Simulation summary

Within r²SCAN, Ca4Pd3Au [Pmm2] is found to have a D(E_F) with spin-orbit interaction of 0.36 per eV per atom.
Within r²SCAN, ScAu [P21/m] is found to have a D(E_F) with spin-orbit interaction of 0.67 per eV per atom.
Ra2CdOsO6 [Fm-3m] was studied in r²SCAN, where its D(E_F) with spin-orbit interaction equals 0.43 per eV per atom.
ScHfCu6 [Pmm2] was studied in r²SCAN, where its D(E_F) with spin-orbit interaction equals 0.43 per eV per atom and its atomization energy per atom with SOC equals 4.34 eV/atom.
Within r²SCAN, NiPdAuIn [Pmmm] is found to have a D(E_F) with spin-orbit interaction of 0.22 per eV per atom.
ScNiAuZn [F-43m] was studied in r²SCAN, where its D(E_F) with spin-orbit interaction equals 0.50 per eV per atom.
WNi5Zn4 [P4/mmm] was studied in r²SCAN, where its D(E_F) with spin-orbit interaction equals 0.40 per eV per atom and its atomization energy per atom with SOC equals 3.82 eV/atom.
Within r²SCAN, BaMgGa2Sn2 [P-3m1] is found to have a D(E_F) with spin-orbit interaction of 0.25 per eV per atom.
Y2NiIrGa4 [Amm2] was studied in r²SCAN, where its D(E_F) with spin-orbit interaction equals 0.47 per eV per atom.
Y2Fe3Ir [P63/mmc] was studied in r²SCAN, where its D(E_F) with spin-orbit interaction equals 0.54 per eV per atom and its atomization energy per atom with SOC equals 5.01 eV/atom.
Ir2ZnSn2 [P-3m1] was studied in r²SCAN, where its D(E_F) with spin-orbit interaction equals 0.37 per eV per atom.
Within r²SCAN, MgPd7Pt4 [P-1] is found to have a D(E_F) with spin-orbit interaction of 1.38 per eV per atom.